[RPBE] Ti substituting for Al at the Σ3 (111)[1-10] symmetric tilt grain boundary in CsCl-type NiAl, 1.76 solutes per nm² of boundary (remark: not checked against measurements): energy of segregation from the same kind of site in bulk NiAl to the most stable site (negative if bound) = -0.29 eV